First-principles data

Formula  Symmetry  Method  Remark  Energy of mixing ΔE_mix (reference states: MgTi2O5 and MgSn2O5, both in space group Cmcm) [meV/atom]
Mg2TiSn3O10  Cm  GGA-PBEsol  doubtful: it includes the strain energy of another functional's geometry  20.29